substrate-free HfO2 film with a thickness of 2 cation layers, cut parallel to the (010) plane of the polar Pca21 crystal, polar axis c, with 2 H2O taken up on each face per 26 Å² cell / PBEsol on r2SCAN+rVV10 geometries (remark: not checked against measurements; sensitive to the arrangement of H) / absolute difference in E_vac between the top and bottom surfaces: 0.00 eV
a free-standing (100) film of 6 cation layers cut from antipolar orthorhombic (Pbca) ZrO2, indexed on a 10.1 × 5.3 × 5.1 Å cell, with 2 NH3 taken up on each face per 27 Å² cell / HSE06 on r2SCAN+rVV10 geometries (remark: not checked against measurements; sensitive to the arrangement of H) / absolute difference in E_vac between the top and bottom surfaces: 0.00 eV / IP − IP_bare (each from the bulk valence band edge and averaged over both faces): -3.20 eV